Crystal, Space group, Case, Functional, Remark, Result, measured
KBaMo6Te6, "P-6, #174", -, GGA-PBEsol, -, bulk modulus 44 GPa, -
PtSnTe(100), "Pca2_1, #29", d_slab = 13.0 Å, DFT-LDA, -, work function 4.83 eV, -
SrFe2O6, P-31m, -, r2SCAN+rVV10, -, calculated band gap 0.97 eV, -
Nb2PtGa3(10-10), "P6_3/mmc, #194", d_slab = 8.9 Å, HSE, -, density of states within about 0.2 eV of the Fermi level 0.566 states/eV per atom, -
β-bismuth orthotantalate, -, -, BLYP, doubtful: it includes the strain energy of another functional's geometry, formation energy -2.28 eV/atom, -
Sr2AgSbO6, I4/m, -, GGA-PBEsol, doubtful, mean electronic relative permittivity 7.573; long-wavelength refractive index (mean over directions) 2.752, -
LiScI4, "C2/m, #12", "2D sheet, N = 4 layers", HSE06+D3, -, cleavage energy 0.14 J/m2, -
Pt5B2, "C2/c, #15", -, r²SCAN, -, lattice constant a 13.71 Å; lattice constant b 4.795 Å; lattice constant c 5.870 Å; density 17.63 g/cm³; mean distance to the nearest neighbour 2.125 Å; β of the conventional cell 103.2 °, -
Heusler MnCo2Sn, -, -, r2SCAN+rVV10, -, density of states within about 0.4 eV of the Fermi level 0.535 states/eV per atom; spin polarisation near the Fermi level 4.44 %; largest spin moment on one atom 3.432 μB, "ordered moment = 3.6 μB (L2_1, for Mn)"
Zr8NO3, "C2/m, #12", "neutral vacant Zr site (site 1 of 3), 36 atoms per supercell", r²SCAN, -, mean outward shift of the defect site's first shell of neighbours 0.137 Å; largest shift of a host atom 0.169 Å, -
ZrNiAuAl, P-6m2, "Li substituting for Ni, 1 in 8", GGA-PBEsol, -, density of states within about 0.4 eV of the Fermi level 0.477 states/eV per atom, -
InAl2As3(100), "Pmn2_1, #31", d_slab = 4.1 Å, r2SCAN+D3(BJ)-ATM, -, ionization energy 5.75 eV, -
Sc3NiZn2(101), "P4/mmm, #123", d_slab = 12.3 Å, HISS, -, calculated band gap 0.00 eV, -
Na2LiTeF, "P4/mmm, #123", -, WC, -, shear modulus (Hill average) 23.62 GPa; Young's modulus (Hill average) 57.93 GPa; Poisson's ratio (Hill average) 0.226; longitudinal speed of sound in a polycrystal 4.347 km/s; transverse speed of sound in a polycrystal 2.586 km/s; elastic Debye temperature 320.8 K, -
ZrTa3Ir4Si4, Pm, "Nb substituting for Ta (next to 6 Ir, 5 Si and 4 Ta), 1 in 6", r²SCAN, -, substitution energy -0.19 eV, -
Ga3AlAs3Sb, R3m, -, HISS+SOC, -, calculated widest gap near the Fermi level 0.463 eV; calculated gap between filled and empty levels 0.463 eV, -
TaAl, "I4_1/amd, #141", "Ge-on-Al substitution, substituted fraction x = 1/18", r²SCAN, -, lattice constant a 3.926 Å; lattice constant c 8.631 Å; mean distance from the doped site to its 12 nearest neighbours 2.875 Å; change in volume per atom -0.119 %, -
MgZn2S3, "Cmc2_1, #36", -, HSE, -, volume 20.9 Å³/atom, -
HfPtSe2Te2, "P-3m1, #164", "S-on-Te substitution, substituted fraction x = 1/8", vdW-DF-cx, -, density of states within about 0.4 eV of the Fermi level 0.200 states/eV per atom, -
Cu2Co8Ni, C2/m, -, r²SCAN, -, volume 10.9 Å³/atom, -
ScTiAl6, P4/mmm, -, r2SCAN-L, -, density of states within about 0.4 eV of the Fermi level 0.417 states/eV per atom, -
zinc-blende AlP, F-43m, "Mo substituting for Al, 1 in 27", r2SCAN+D3(BJ), doubtful, substitution energy 3.04 eV, -
monoclinic digallium trisulfide, -, -, GAM, -, calculated widest gap near the Fermi level 2.197 eV; calculated gap between filled and empty levels 2.197 eV, band gap = 2.8 eV
dicalcium stannate, "Pbam, #55", "In-on-Ca substitution, substituted fraction x = 1/8", r²SCAN, -, lattice constant a 5.746 Å; lattice constant b 9.757 Å; lattice constant c 3.268 Å; mean distance from the doped site to its 7 nearest neighbours 2.421 Å; change in volume per atom 0.503 %, -